{"formula": "CO-precovered Ru(0001) (9.8 CO per nm²) with adsorbed OOH", "case": "periodic surface cell of 1.02 square nanometres", "xc": "rev-vdW-DF2", "remark": "an adsorbed state may be short-lived", "shortest interfacial O–Ru bond, adsorbate O to surface Ru [Å]": 2.12, "r(O–O) within the adsorbate [Å]": 1.47, "oxygen–hydrogen bond length in the adsorbate [Å]": 0.99}